Calculated properties

GGA-PBEsol predicts that a neutral Zn antisite on the Al site in magnesium zinc aluminum germanide (Mg3ZnAl3Ge2) in P31m, no. 157 (27-atom simulation cell, with respect to the elemental phases) has a ΔE_f of -0.1 eV.
GGA-PBEsol predicts that the (100) facet of intermetallic Nb2W8Mo in C2/m, no. 12 (film 15.6 angstroms in thickness) has a work function Φ of 3.9 eV.
HSE06 predicts that the (10-10) facet of intermetallic Hf3Rh2PdAl3 in P-62m, no. 189 (film 12.3 angstroms in thickness) (remark: doubtful: it includes the strain energy of another functional's geometry) has a specific surface energy of 2.3 J/m^2.
LDA gives intermetallic Hf8FeCoZn2 in I4/mmm, no. 139 a net spin moment of 0.1 μB/atom.
TM gives intermetallic CaZnGa3 in I-4m2, no. 119 (remark: doubtful: it includes the strain energy of another functional's geometry) a ΔE_f of -0.4 eV/atom.
SG4 gives Sr-site K in intermetallic BaSrAl4 in F-43m, no. 216 (sublattice concentration 1/4) a substitutional energy of 1.4 eV.
HISS predicts that a (110) thin film of intermetallic YPtPdIn (around 12 angstroms thick, outermost indium swapped out for gallium) has a work function Φ of 3.4 eV.
HSE06 gives the (110) facet of francium iron fluoride (Fr3FeF6) in Fm-3m, no. 225 (film 13.5 angstroms in thickness) a net spin moment of 0.5 μB/atom.
HSE06 gives Y3RhPd2Ga3 in P-62m a density of electronic states g(E) within roughly 0.4 eV on either side of the Fermi level of 0.558 states/eV per atom.
HISS predicts that the (11-20) facet of intermetallic Cu4Al3 in R3m, no. 160 (film 5.4 angstroms in thickness) has a work function Φ of 4.2 eV.
rVV10 gives an isolated sheet of molybdenum vanadium platinum selenide (MoVPt2Se8) in P2, no. 3 (number of layers: 1) a CBM depth below vacuum of 5.0 eV.
HSE06 gives the (010) facet of C3 Ge1 Si4 in Pmn21, no. 31 (film 11.5 angstroms in thickness) a density of electronic states g(E) within roughly 0.2 eV on either side of the Fermi level of 0.184 states/eV per atom.